Formula, Space group, Functional, Refractive index at 589 nm (across c), Refractive index at 589 nm (along c)
CsTl2AcBr6, R3, r2SCAN shifted to the HSE06 gap + spin-orbit coupling, 1.93, 1.90